{"formula": "Tl2ReTcS4", "sg": "P1", "case": "temperature: 300", "xc": "self-consistent phonons (a learned potential corrected by r²SCAN+rVV10, on DFT's structure as the potential relaxed it when warm)", "minimum static SCPH frequency in the supercell at room temperature with a machine-learned potential corrected to r2SCAN [cm^-1]": 3, "static frequency of the softest cell-doubling mode at room temperature (SCPH, r2SCAN-corrected potential) [cm^-1]": 3, "static SCPH frequency of the lowest zone-center optical mode at room temperature using an r2SCAN-corrected MLIP [cm^-1]": 20, "static frequency of the softest zone-centre optic mode, when that mode is polar, from SCPH at room temperature using an r²SCAN-corrected interatomic potential [cm^-1]": 20, "degree of anharmonicity at room temperature (SCPH, machine-learned potential corrected to r2SCAN+rVV10)": 0.18, "equilibrium volume at room temperature (SCPH, r2SCAN-corrected MLIP) [Å3/atom]": 23.79}